Simulation summary

LiZnAsO₄·H₂O in Pna2₁ was studied in r²SCAN, where its isochoric specific heat capacity (298 K) equals 0.713 J/g·K.
LaCN₂Br in P2₁/m was studied in r²SCAN, where its isochoric specific heat capacity (298 K) equals 0.361 J/g·K.